Calculated properties

Ga2O3 in the amorphous state, Ga atom (with a share of the trapped electrons; neighbours O at 1.84, 1.88 and 1.95 Å; nearest metal Ga at 2.42 Å; 2.97 Å from the defect) at interstitial H (charge -1; as a hydroxyl; nearest metals Ga at 2.4 Å, Ga at 2.5 Å, Ga at 2.8 Å, Ga at 3.0 Å and Ga at 3.0 Å) by r2SCAN (remark: such values missed their lab check; a learned potential made the glass; metals trap two of the electrons; includes a lasting rearrangement of the glass) → ⁷¹Ga NMR quadrupolar coupling parameter C_Q -24.4 MHz, quadrupolar asymmetry parameter ηQ 0.66
BN [F-43m], C–O complex (C(B)–O(N)), charge -1, spin 1/2, about Cs symmetry, nucleus: N with 4 B at 1.54 to 1.59 Å, 2.42 Å from the atom with the most spin by HSE06 → ¹⁴N HFC principal value Aii (lowest in magnitude) 4.96 MHz, ¹⁴N principal hyperfine coupling constant (middle by magnitude) 4.99 MHz, principal ¹⁴N hyperfine coupling constant of largest magnitude 7.57 MHz, core-polarization correction to the ¹⁴N Fermi-contact hyperfine coupling -0.52 MHz
HfN [Fm-3m], Rh migration by the vacancy mechanism, on Hf's site, paired with a vacancy of Hf by r2SCAN (remark: not checked against measurements; activation energies built on it missed their lab check) → activation energy for migration in three dimensions 2.77 eV, peak energy of the highest impurity–vacancy exchange step, measured from the most strongly bound impurity–vacancy pair 0.85 eV
fcc Rh Σ9 (114)[1-10] symmetrical tilt grain boundary containing B, solute coverage 0.82 atoms/nm² by RPBE (remark: the same calculation in r2SCAN missed its lab check) → energy change on moving the solute from its most stable bulk Rh site to the most stable segregation site (negative if bound) -0.53 eV
P_In defect near the interface between Al2O3 and In-terminated InP(001), distance into InP from interface 1 of 0.4 Å, interface 1 being the upper (001) face of InP with cation termination, against Al2O3, neighbours 3 O + 2 P by HSE06 (remark: one site in one model; one charge is only metastable; includes a wider rearrangement of the stack; this method missed its lab check) → Et − Ev (+2/+1), InP 1.74 eV, trap level (+2/+1) below EC of InP -0.42 eV, (+2/+1) charge transition level above the VBM of amorphous Al2O3 3.46 eV, E_CBM(a-Al2O3) − ε(+2/+1) 1.98 eV
cleavage of the Si–N bond of the silicon nitride cluster model Si(NHSiH3)3-NH2 by H2SO4 in aqueous solution, associative alternative to the most favorable pathway found, 1 M etchant as a preformed complex, 3 added explicit waters by PBE0-D3(BJ)/SMD//B3LYP-D4 (remark: this method missed its lab check; rough, as a constrained structure stands in for a saddle; ωB97M-V's Si-N barriers are far below those from measured etch rates) → effective activation Gibbs energy at 25 °C (maximum rise above the lowest preceding minimum, reactants included) 62.7 kJ/mol
AlAs [F-43m], substitutional Mn on the Al site at the Al-core 30° Shockley partial, Burgers vector 1/6⟨112⟩, line along ⟨110⟩, glide plane (111), core structure: glide set, with its core atoms paired along the line, one defect per 16.1 Å of line by r2SCAN (remark: not checked against measurements) → ε(+1/0) − E_VBM in the bulk 0.06 eV, ε(0/-1) − E_VBM in the bulk 0.38 eV
Sn on Ga's site near the interface of amorphous HfO2 on amorphous InGaZnO4, 2.9 Å into the amorphous InGaZnO4 from interface 1, at a site bonded to 4 O, Fermi level at the VBM of amorphous InGaZnO4, against grey Sn and α-Ga by r2SCAN (remark: one site in one model; not checked against measurements) → E_form(q = +1) -0.86 eV